Task: estimate the r²SCAN+rVV10 result for brannerite-type CdV₂O₆.
Answer: average electron effective mass 1.71 m_e

Q: What does WC give for Ba2SrHf3O9 [P-3m1] (remark: doubtful: it includes the strain energy of another functional's geometry)?
A: The formation enthalpy is -3.41 eV per atom.

Q: What does GGA-PBE give for AgCuBr₂ [R3m] (+2.25% uniaxial deformation along [0001], cell otherwise fixed)?
A: The nearest-neighbor distance averaged over all atoms is 2.550 Å, the shortest Ag–neighbor distance in the first coordination shell is 2.711 Å and the longest center-to-vertex distance in the Ag coordination polyhedron is 2.746 Å.

Q: What does GGA-PBE give for GeIn₂S₂Te₂ [I4̄m2] (remark: doubtful: it includes the strain energy of another functional's geometry)?
A: The formation enthalpy is -0.21 eV per atom.

Task: estimate the DFT-LDA result for CdSnO3 [C2/m].
Answer: V/N 13.4 A^3/atom

Q: What does DFT-LDA give for CoNiGeSi [Pmn21] (+2.4% uniaxial strain along [010], other dimensions held)?
A: The average DOS within approximately ±0.2 eV of the Fermi level is 0.371 states/eV per atom, the strain energy Es is 6.153 meV/atom and the σ_uniaxial (tensile > 0) is 6.671 GPa.

Q: What does r²SCAN give for TiTaNb₂N₄ [P3m1] (biaxially strained by +1.5% in the (0001) plane)?
A: The V/N is 10.6 A^3/atom.

Q: What does r²SCAN give for AuCd [Pm-3m] (on the lattice of AuZn)?
A: The bulk modulus B0 is 274 GPa.

Task: estimate the PET-MAD-S 1.6 (machine-learned potential) result for Li₁₂Au₄SO₁₁ [Amm2] (uniaxial [010] strain of +0.75%).
Answer: V/N 11.2 A^3/atom

Task: estimate the SevenNet-0 (machine-learned potential) result for HfSnO4 [I41/a].
Answer: V/N 11.6 A^3/atom

Q: What does HSE06@PBE give for InGaO₃ [R32] (biaxially strained by -0.75% in the (0001) plane)?
A: The computed energy gap is 2.96 eV.
Experimentally, unstrained InGaO3 (β-Ga2O3 type, C2/m) has a band gap of 3.3 eV (approximate).

Task: estimate the SevenNet-0 (machine-learned potential) result for Ga [Cmce] (biaxially strained by -3.6% in the (001) plane) (remark: doubtful: it relaxed to a cell whose proportions differ from the given one's by over 8%).
Answer: wavenumber of the lowest-lying optical phonon at the Brillouin zone centre (negative if imaginary) 59.00 cm^-1

Task: estimate the rev-vdW-DF2 result for SnGeO4 [Cmmm] (remark: without LO-TO splitting).
Answer: ω_max(Γ) 731 cm^-1

Task: estimate the GGA-PBEsol result for a 2D sheet of InCr₃O₄Cl₄.
Answer: magnetization M 0.75 μB/atom

Q: What does HSE give for rock salt NaCl?
A: The computed min. direct gap is 6.439 eV.
Experimentally, it has a band gap of 8.8 eV (cubic).

Task: estimate the PET-OMat-S (machine-learned potential) result for InGaPAs [R3m] (on the lattice of InGaPSb).
Answer: single-crystal elastic constant C44 28.14 GPa